Computed values

| compound | space group | case | theory | remark | result |
|---|---|---|---|---|---|
| HfTiSe4 | P2_1/m, #11 | 50% unlike-species pairs, P21/m ordering | hybrid DFT (HSE06) | - | calculated energy gap 1.10 eV |
| AlSb | - | sheet, -1.5% uniaxial strain in its plane, at right angles to a shortest lattice vector | DFT-PBEsol | without LO-TO splitting | highest phonon wavenumber at q = 0 (without LO–TO splitting) 306 1/cm |
| Na2In2GeS6 | Cc, #9 | +0.8% uniaxial deformation along [001] | PET-MAD-S 1.6 (machine-learned potential) | - | strain energy Es 0.191 meV atom⁻¹; axial stress under uniaxial loading (tensile positive) 0.310 GPa |
| MgZnBr4 | - | freestanding sheet, lattice fixed to that of MgCdBr4 | DFT-PBEsol | - | ionization potential (IP) 7.28 eV |
| Sn8S3Se3Te2 | Pm, #6 | lattice fixed to that of Ge8S3Se3Te2 | revTPSS | - | DOS near EF (about ±0.4 eV) 0.105 states/eV per atom |
| Ca2FeMoSb4 | P-4m2, #115 | pressure: 6 GPa | DFT (r2SCAN) | - | total magnetic moment per atom 0.33 μ_B/atom |
| KLiTe | P4/nmm, #129 | +1% equibiaxial strain in (001) | DFT (LDA) | - | calculated Eg^dir 2.190 eV |
| CoPd3Si4 | Pm, #6 | - | MACE-MPA-0 (machine-learned potential) | without LO-TO splitting | highest phonon wavenumber at q = 0 (without LO–TO splitting) 355 1/cm |